- chalcopyrite BeSnAs2: Boltzmann equation in r²SCAN share of the lattice thermal conductivity that is tunnelling between modes at 300 K by the Boltzmann equation in r2SCAN 0.41 %, ratio of the best direction's lattice thermal conductivity to the worst's at 300 K by the Boltzmann equation in r2SCAN 1.11, lattice thermal conductivity in r2SCAN at 300 K in the worst direction 24.0 W/(m K), mean width of the phonons, as a share of their frequency, at 300 K by the Boltzmann equation in r2SCAN 0.27 %, mean lattice thermal conductivity at 300 K by the Boltzmann equation in r2SCAN 25.80 W/(m K)
- Li2SnSe3 in No. 9: Boltzmann equation in r²SCAN share of the lattice thermal conductivity that is tunnelling between modes at 300 K by the Boltzmann equation in r2SCAN 2.82 %, ratio of the best direction's lattice thermal conductivity to the worst's at 300 K by the Boltzmann equation in r2SCAN 1.60, lattice thermal conductivity in its worst direction at 300 K by the Boltzmann equation in r2SCAN 2.52 W/(m K), mean width of the phonons, as a share of their frequency, at 300 K by the Boltzmann equation in r2SCAN 1.78 %, mean lattice thermal conductivity at 300 K by the Boltzmann equation in r2SCAN 3.06 W/(m K)
- NdTeF in No. 129: Boltzmann equation in r²SCAN share of the lattice thermal conductivity that is tunnelling between modes at 300 K by the Boltzmann equation in r2SCAN 5.30 %, ratio of the best direction's lattice thermal conductivity to the worst's at 300 K by the Boltzmann equation in r2SCAN 1.84, lattice thermal conductivity in its worst direction at 300 K by the Boltzmann equation in r2SCAN 1.66 W/(m K), mean width of the phonons, as a share of their frequency, in r2SCAN at 300 K 4.4 %, mean lattice thermal conductivity in r2SCAN at 300 K 2.58 W/(m K)
- PbSb2Te4 in No. 166: Boltzmann equation in r²SCAN+rVV10 share of the lattice thermal conductivity that is tunnelling between modes at 300 K by the Boltzmann equation in r2SCAN 18.00 %, ratio of the best direction's lattice thermal conductivity to the worst's at 300 K by the Boltzmann equation in r2SCAN 2.34, lattice thermal conductivity in its worst direction at 300 K by the Boltzmann equation in r2SCAN 0.56 W/(m K), mean width of the phonons, as a share of their frequency, at 300 K by the Boltzmann equation in r2SCAN 3.90 %, mean lattice thermal conductivity at 300 K by the Boltzmann equation in r2SCAN 1.06 W/(m K)
- In2(CN2)3 in No. 167: Boltzmann equation in r²SCAN share of the lattice thermal conductivity that is tunnelling between modes at 300 K by the Boltzmann equation in r2SCAN 9.41 %, ratio of the best direction's lattice thermal conductivity to the worst's at 300 K by the Boltzmann equation in r2SCAN 1.90, lattice thermal conductivity in r2SCAN at 300 K in the worst direction 3.48 W/(m K), mean width of the phonons, as a share of their frequency, at 300 K by the Boltzmann equation in r2SCAN 2.60 %, mean lattice thermal conductivity at 300 K by the Boltzmann equation in r2SCAN 4.53 W/(m K)
- Ti6Ga2O in Fm-3m: Boltzmann equation in r²SCAN share of the lattice thermal conductivity that is tunnelling between modes at 300 K by the Boltzmann equation in r2SCAN 2.84 %, ratio of the best direction's lattice thermal conductivity to the worst's at 300 K by the Boltzmann equation in r2SCAN 1.00, lattice thermal conductivity in its worst direction at 300 K by the Boltzmann equation in r2SCAN 12.89 W/(m K), mean width of the phonons, as a share of their frequency, in r2SCAN at 300 K 0.8 %, mean lattice thermal conductivity in r2SCAN at 300 K 12.89 W/(m K)
- chlormanganokalite (potassium hexachloromanganate(II)): Boltzmann equation in r²SCAN share of the lattice thermal conductivity that is tunnelling between modes at 300 K by the Boltzmann equation in r2SCAN 41.00 %, mean width of the phonons, as a share of their frequency, at 300 K by the Boltzmann equation in r2SCAN 6.70 %
- Al2AsP in No. 115: Boltzmann equation in r²SCAN+rVV10 share of the lattice thermal conductivity that is tunnelling between modes at 300 K by the Boltzmann equation in r2SCAN 0.00 %, ratio of the best direction's lattice thermal conductivity to the worst's at 300 K by the Boltzmann equation in r2SCAN 1.27, lattice thermal conductivity in its worst direction at 300 K by the Boltzmann equation in r2SCAN 54.48 W/(m K), mean width of the phonons, as a share of their frequency, at 300 K by the Boltzmann equation in r2SCAN 0.40 %, mean lattice thermal conductivity in r2SCAN with dispersion forces at 300 K 64.23 W/(m K)
- CTAS (calcium tantalum aluminum silicate): Boltzmann equation in r²SCAN share of the lattice thermal conductivity that is tunnelling between modes at 300 K by the Boltzmann equation in r2SCAN 41.41 %, ratio of the best direction's lattice thermal conductivity to the worst's at 300 K by the Boltzmann equation in r2SCAN 1.20, lattice thermal conductivity in r2SCAN at 300 K in the worst direction 1.61 W/(m K), mean width of the phonons, as a share of their frequency, at 300 K by the Boltzmann equation in r2SCAN 3.86 %, mean lattice thermal conductivity at 300 K by the Boltzmann equation in r2SCAN 1.71 W/(m K)
- BaLa2O4 in No. 227: Boltzmann equation in r²SCAN share of the lattice thermal conductivity that is tunnelling between modes at 300 K by the Boltzmann equation in r2SCAN 5.73 %, ratio of the best direction's lattice thermal conductivity to the worst's at 300 K by the Boltzmann equation in r2SCAN 1.00, lattice thermal conductivity in its worst direction at 300 K by the Boltzmann equation in r2SCAN 7.05 W/(m K), mean width of the phonons, as a share of their frequency, at 300 K by the Boltzmann equation in r2SCAN 2.87 %, mean lattice thermal conductivity at 300 K by the Boltzmann equation in r2SCAN 7.05 W/(m K)
- hexagonal La2O2S in P-3m1: Boltzmann equation in r²SCAN+rVV10 share of the lattice thermal conductivity that is tunnelling between modes at 300 K by the Boltzmann equation in r2SCAN 0.97 %, ratio of the best direction's lattice thermal conductivity to the worst's at 300 K by the Boltzmann equation in r2SCAN 1.36, lattice thermal conductivity in its worst direction at 300 K by the Boltzmann equation in r2SCAN 9.84 W/(m K), mean width of the phonons, as a share of their frequency, at 300 K by the Boltzmann equation in r2SCAN 1.57 %, mean lattice thermal conductivity in r2SCAN with dispersion forces at 300 K 12.18 W/(m K); vs measured: thermal conductivity 0.05 W/(cm K), or 5 W/(m K) (hexagonal, single crystal)
- ZnAlSbTe in R3m: Boltzmann equation in r²SCAN share of the lattice thermal conductivity that is tunnelling between modes at 300 K by the Boltzmann equation in r2SCAN 0.26 %, ratio of the best direction's lattice thermal conductivity to the worst's at 300 K by the Boltzmann equation in r2SCAN 1.11, lattice thermal conductivity in its worst direction at 300 K by the Boltzmann equation in r2SCAN 14.43 W/(m K), mean width of the phonons, as a share of their frequency, at 300 K by the Boltzmann equation in r2SCAN 0.67 %, mean lattice thermal conductivity in r2SCAN at 300 K 15.5 W/(m K)
- h-BN in P63/mmc: Boltzmann equation in r²SCAN+rVV10 share of the lattice thermal conductivity that is tunnelling between modes at 300 K by the Boltzmann equation in r2SCAN 0.00 %, ratio of the best direction's lattice thermal conductivity to the worst's at 300 K by the Boltzmann equation in r2SCAN 48.66, lattice thermal conductivity in its worst direction at 300 K by the Boltzmann equation in r2SCAN 6.08 W/(m K), mean width of the phonons, as a share of their frequency, at 300 K by the Boltzmann equation in r2SCAN 0.50 %, mean lattice thermal conductivity in r2SCAN with dispersion forces at 300 K 199.0 W/(m K); vs measured: thermal conductivity 60 W/(m K) (hexagonal, ceramic)
- Cu2MgSiTeSe3 in No. 8: Boltzmann equation in r²SCAN share of the lattice thermal conductivity that is tunnelling between modes at 300 K by the Boltzmann equation in r2SCAN 2.34 %, ratio of the best direction's lattice thermal conductivity to the worst's at 300 K by the Boltzmann equation in r2SCAN 1.17, lattice thermal conductivity in its worst direction at 300 K by the Boltzmann equation in r2SCAN 4.02 W/(m K), mean width of the phonons, as a share of their frequency, in r2SCAN at 300 K 2.2 %, mean lattice thermal conductivity at 300 K by the Boltzmann equation in r2SCAN 4.32 W/(m K)
- MgAlCrS4 in No. 74: Boltzmann equation in r²SCAN+rVV10 share of the lattice thermal conductivity that is tunnelling between modes at 300 K by the Boltzmann equation in r2SCAN 2.21 %, mean width of the phonons, as a share of their frequency, at 300 K by the Boltzmann equation in r2SCAN 0.78 %
- ReTe2 in P-1: Boltzmann equation in r²SCAN+rVV10 share of the lattice thermal conductivity that is tunnelling between modes at 300 K by the Boltzmann equation in r2SCAN 0.49 %, ratio of the best direction's lattice thermal conductivity to the worst's at 300 K by the Boltzmann equation in r2SCAN 12.52, lattice thermal conductivity in its worst direction at 300 K by the Boltzmann equation in r2SCAN 1.87 W/(m K), mean width of the phonons, as a share of their frequency, at 300 K by the Boltzmann equation in r2SCAN 0.36 %, mean lattice thermal conductivity at 300 K by the Boltzmann equation in r2SCAN 15.29 W/(m K)